Simulation summary

Within optB88-vdW//rev-vdW-DF2, the NH₃* + F* -> NH₂* + HF* step on the Si-terminated tetragonal MoSi₂(112) slab (remark: not checked against measurements) is found to have a ΔE of reaction with adsorbates at infinite separation of 1.38 eV.
the reaction Ru(cymene)(chd)* + O* → Ru(chd)* + cyclo[C(CH(CH3)2)CH(O)CHC(CH3)CHCH]* on Ru(0001) (chd: 1,3-cyclohexadiene, cymene: p-cymene) was studied in r²SCAN+rVV10//rev-vdW-DF2 (remark: this method puts whole depositions too far uphill), where its ΔE of reaction with adsorbates at infinite separation equals -1.24 eV.
Within r²SCAN+rVV10, the reaction TiCl4 → TiCl2* + Cl* + Cl* (in which further bonds part too) on clean Mo(110) (1.12 nm² supercell) (remark: not checked against measurements; other bonds change too) is found to have a reaction energy from the separated reactants to the adsorbed products of -4.16 eV.
Within rev-vdW-DF2//r²SCAN+rVV10, the reaction OH* + tBuCOOH → O2CtBu* + H2O (tBuCOOH = pivalic acid) on amorphous Al₂O₃ film surface with an areal OH density of 7.2/nm² (1.11 nm² supercell) (remark: not checked against measurements; one patch of a glass that a learned potential made; other bonds change too; the slab has a lower form) is found to have an overall energy change of reaction from isolated reactants to isolated products of -0.13 eV and an energy required to desorb the gaseous product of 1.04 eV.
Within r²SCAN+rVV10//rev-vdW-DF2, scission of a ring bond in cyclo[C(CHC)CHCHCHCH]*, yielding CHCHC(CHC)CHCH*, on Co(0001) (remark: not checked against measurements; its magnetic state may differ from rev-vdW-DF2's) is found to have a ΔE of reaction with adsorbates at infinite separation of 0.35 eV.
CHCHCHCHC* → CHCHCH* + CHC* on Al/Ni-terminated NiAl(110) was studied in r²SCAN+rVV10//rev-vdW-DF2 (remark: not checked against measurements), where its ΔE of reaction with adsorbates at infinite separation equals 0.44 eV.
the reaction Ti(N(CH3)2)2Cp(NH)* → Ti(HN(CH3)2)(N(CH3)2)CpN* on N/Ti-terminated TiN(100) was studied in optB88-vdW//rev-vdW-DF2 (remark: this method puts whole depositions too far uphill), where its ΔE of reaction with adsorbates at infinite separation equals 1.11 eV.
CH₂CC(ads) → CHCC(ads) + H(ads) on the Ir(211) surface was studied in optB88-vdW//rev-vdW-DF2 (remark: not checked against measurements), where its ΔE of reaction with adsorbates at infinite separation equals 0.41 eV.
Within rev-vdW-DF2, the reaction Rh(acac)(cod)* + O* → Rh(acac)* + cyclo[CH(O)CH2CH2CHCHCH2CH2CH]* on Rh(211) (acac: acetylacetonate, cod: 1,5-cyclooctadiene) (remark: this method puts whole depositions too far uphill) is found to have a ΔE of reaction with adsorbates at infinite separation of -0.40 eV.
The etch step (*N)2SiF2 + HF(g) + NH3(g) → (*N)SiF3 + *NH + NH3(g) (HF breaking the Si-N back bond, with NH3 as the proton's relay; once the site has reacted with 1 HF) on amorphous Si₃N₄ surface bearing 4.3 fluorine atoms and 4.3 NH groups per square nanometer (Si site with initial bond lengths Si-F 1.58, 1.58 Å and Si-N 1.72, 1.74 Å, breaking the 1.72 Å bond, 1.16 nm² cell) was studied in RPBE//r²SCAN+rVV10 (remark: not checked against measurements; its edge-sharing tetrahedra may be unusually reactive; one patch of a glass that a learned potential made; one site of one small amorphous model; the surface is metastable, as it has a lower form), where its relative energy of the separated products (separated reactants = 0) equals -0.69 eV and its final-state energy relative to the separated reactants (products still adsorbed) equals -0.83 eV.
Within optB88-vdW//rev-vdW-DF2, the reaction Ti(N(CH3)2)4* + H* → Ti(N(CH3)2)3* + HN(CH3)2* on Al-terminated Al3Ti(110) (remark: this method puts whole depositions too far uphill) is found to have a ΔE of reaction with adsorbates at infinite separation of -1.10 eV.
Within RPBE//rev-vdW-DF2, HCl* dissociation to Cl* and H* on the Si-terminated (112) surface of tetragonal WSi₂ (remark: not checked against measurements) is found to have a ΔE of reaction with adsorbates at infinite separation of -1.83 eV.
Within r²SCAN+rVV10, the reaction Si (adatom) + In (top layer) → Si (top layer) + In (adatom) (an adatom's exchange into the top layer) on InN(112̄0) clean surface (1.40 nm² surface cell) (remark: not checked against measurements) is found to have a reaction energy ΔE of -2.42 eV and a ΔE_r (product at best site found) of -3.18 eV.
The etch step (*Si)2(*SiH)SiF + F(g) → (*Si)2SiF2 + *SiH• (F• breaking the Si-Si dimer bond) on H-terminated Si(100)-(2×1), one H per dimer atom (1.18 nm² surface cell) was studied in rev-vdW-DF2//r²SCAN+rVV10 (remark: not checked against measurements), where its E(product) − E(separated reactants) equals -4.12 eV.
the reaction TaBr4* → TaBr3* + Br* on Si-terminated TaSi2(10-12) was studied in rev-vdW-DF2 (remark: this method puts whole depositions too far uphill; the surface itself rearranges), where its ΔE of reaction with adsorbates at infinite separation equals -0.55 eV.
bond scission in adsorbed AlH(N(CH₃)₂) giving the adsorbates Al(N(CH₃)₂) and H on IrAl(110) with mixed Al/Ir termination was studied in RPBE//rev-vdW-DF2 (remark: this method puts whole depositions too far uphill; a bond is so stretched that an adsorbate may be little more than its pieces), where its ΔE of reaction with adsorbates at infinite separation equals -0.11 eV.